Calculated properties

AlAs:Si (F-43m, [Si] = 1.4×10²¹ cm⁻³, 6.25% of the As sublattice) (neutral dopants on a regular lattice, r2SCAN cell of the dopant-free crystal) was studied in r²SCAN (remark: not checked against measurements), where its SOC-induced change in E_VBM − E_F (undoped host, rigid-band approximation, same hole concentration) equals 0.087 eV. Within r²SCAN, heavily germanium-doped ZnO (P63mc, 2.78% of the zinc replaced, 1.2×10²¹ dopant atoms/cm³) (periodically repeated neutral impurity with 3m point symmetry, at the pure host's r2SCAN lattice constants) (remark: not checked against measurements; another form is close in energy, and other methods may prefer it) is found to have a Δ_SOC(E_F − E_C) for the undoped host with rigid bands at the same electron concentration n of 0.000 eV. Within r²SCAN, F-43m AlSb containing 2.7×10²⁰ cm⁻³ of Ge_Sb defects (1.56% of Sb sites) (periodically arranged neutral dopants, cell fixed to the undoped r2SCAN+rVV10 one) (remark: not checked against measurements) is found to have a SOC-induced change in E_VBM − E_F (undoped host, rigid-band approximation, same hole concentration) of 0.101 eV. Within r²SCAN, heavily rhenium-doped β-Ga2O3 (C2/m) with dopants occupying 8.33% of the gallium sites (3.2×10²¹ atoms/cm³) (ordered neutral dopants, site coordinated by 6 O, undoped-host r2SCAN lattice) (remark: not checked against measurements; dopant states pin the Fermi level, so the carrier count is an estimate) is found to have a Δ_SOC(E_F − E_C) for the undoped host with rigid bands at the same electron concentration n of 0.000 eV.